First-principles data

Task: estimate the DFT (PBE) result for calcium fluoride (CaF₂) (space group Pnma, #62).
Answer: calculated min. direct gap 7.47 eV
When CaF2 (fluorite, Fm-3m) is measured, the smallest direct gap is 11.7 eV (single crystal, Γ15-Γ1 interband transition, above exciton peak, reflection spectra).